DFT results

Formula & Space group & System & Theory & Result \\
\hline
orthorhombic ordered In$_{0.5}$Ga$_{0.5}$Se & Imm2 & ultrathin sheet, 1L nanosheet & HSE06+D3 & calculated minimum direct band gap 2.623 eV \\
Pd4Ni2Ge2Si & Amm2 & - & r²SCAN & mean atomic volume 13.6 Å3/atom \\